Simulation summary

Formula	Symmetry	Case	Theory	Nearest-neighbour Er–As distance, charge state 0 [Å]	Er off-site displacement, q = 0 [Å]
Al4Sb3As	P-43m	Er on Al's site, an ordered alloy	DD-RSH-CAM	2.75	0.19